First-principles data

crystal; case; functional; mean lattice thermal conductivity at 300 K [W/(m K)]; mean lattice thermal conductivity at 300 K with a single isotope of each element [W/(m K)]
NaCl-type BaS; at 1.5 GPa; PET-OMAD-S (machine-learned potential); 6.559; 6.594